First-principles data

ordered Ge<sub>0.5</sub>Si<sub>0.5</sub>O<sub>2</sub> (Cmmm)
functional: GGA-PBE
formation energy: -2.00 eV per atom

SnSi4C5 (R3m), As substituting for C (site 2 of 5), 1 in 15
functional: GGA-PBE
remark: doubtful
net spin moment of the cell: 0.123 μB
largest spin moment on one atom: 0.005 μB

MnZnO2 (P-6m2), (11-20) surface, 7.1 Å film
functional: GGA-PBEsol
remark: not the ground state
magnetic moment: 1.22 μB per atom

Nb<sub>2</sub>SrBa<sub>3</sub>O<sub>9</sub> (P-3m1)
functional: r²SCAN
formation energy: -3.23 eV per atom

ReMoS<sub>4</sub> (Pm), two-dimensional structure, 1 layer thick
functional: r2SCAN+rVV10
remark: doubtful: it includes the strain energy of another functional's geometry
formation energy: -0.66 eV per atom

γ-Zn<sub>8</sub>Cu<sub>5</sub>
functional: GGA-PBEsol
remark: doubtful: the average over energy may be far from the value at the Fermi level itself, and can even change the other way
density of states within about 0.4 eV of the Fermi level: 0.198 states/eV per atom

SnCuO<sub>2</sub>, two-dimensional structure
functional: HSE
magnetic moment: 0.25 μB per atom

SnTiS<sub>2</sub>Se<sub>2</sub> (P2/m)
functional: PBE+D3(BJ)
lattice constant a: 5.699 Å
lattice constant b: 3.574 Å
lattice constant c: 6.460 Å
density: 4.907 g/cm³
mean distance to the nearest neighbour: 2.526 Å
β of the conventional cell: 91.72 °

NbTaP<sub>2</sub>O<sub>10</sub> (P4mm)
functional: r²SCAN
remark: doubtful
hole mass (harmonic mean over directions): 1.893 m_e

Nb3VC2 (P3m1), (11-20) surface, 6.2 Å film
functional: GGA-PBE
work function: 3.34 eV

HfOS (P213), (001) surface, 11.3 Å film
functional: DFT-LDA
ionization energy: 5.15 eV

MgSiO<sub>3</sub> (magnesium metasilicate) (C2/m), (100) slab, 20.7 Å slab
functional: GGA-PBEsol
surface energy: 1.13 J/m²